Computed values

r2SCAN run on Cu in Fm-3m, Ir-H pair (Ir on Cu's site and interstitial H), 108-site supercell, 1.74 Å apart, sharing 4 host neighbours, H beside 5 Cu finished: shortest H-Cu distance = 1.88 Å
harmonic transition-state theory on r2SCAN+rVV10//rev-vdW-DF2 run on reaction Mo(C6H6)2* + O* → Mo(cyclo[CCHCHCHCHCH])(C6H6)* + OH* on Mo(110) precovered with 9.1 O per nm², periodic surface cell of 1.75 square nanometres (remark: the same calculation in rev-vdW-DF2 missed its lab check on clean surfaces' barriers; the barrier may be far too high, as the path may not begin at the reactant's lowest pose; may be too fast, as any rise to the separated fragments isn't counted) finished: log10 of the forward rate constant in s⁻¹ (200 °C, per site at unit coverages) = -4.5, log10 of the forward rate constant in s⁻¹ (300 °C, per site at unit coverages) = -1.5, log10 of the forward rate constant in s⁻¹ (400 °C, per site at unit coverages) = 0.7
rev-vdW-DF2 run on a 6-atom Mn cluster on bare GaAs(110), lowest form found, unreacted with the surface (remark: the same calculation in r2SCAN+rVV10 missed its lab check; includes a change of depth between the clusters; a larger cell may hold a lower, longer shape; rests on an intact structure that is metastable against reacting with the surface; its magnetic state differs between methods; the flat form isn't level) finished: energy to split into adsorbed clusters of 4 and 2 atoms = -0.06 eV
HSE06 on r2SCAN geometries run on amorphous multicomponent oxide with In, Ga and Zn cations in a mole ratio of 5:1:6, Zn atom (bonded to 4 O; 2.65 Å from the defect) at an O vacancy with one H 2.1 Å away (charge -1; as H on metal; the missing O was bonded to 2 In and 2 Zn; the metals nearest to the vacant site are In at 1.4 Å, Zn at 2.2 Å, Zn at 2.6 Å, Zn at 2.7 Å and In at 2.7 Å) (remark: such values missed their lab check; a learned potential made the glass; the structure isn't a minimum in HSE06; it may ionize in a larger cell; metals trap two of the electrons, and in HSE06 such forms are almost never as stable as charge +1) finished: quadrupole coupling C_Q of ⁶⁷Zn = 21.1 MHz